compound, space group, functional, remark, "calculated QP gap E_g (G₀W₀, no e–h interaction) [eV]"
rhombohedral magnesium zirconium trioxide (MgZrO3), R-3, "G0W0@r2SCAN, before the exciton", -, 7.03
triclinic Tl2Te3O7, P-1, "G0W0@r2SCAN, before the exciton", -, 4.36
tetragonal PrSF, P4/nmm, "G0W0@r2SCAN, before the exciton", 4f levels left out, 2.92
Y3IrO6, R-3, "G0W0@r2SCAN, before the exciton", -, 4.05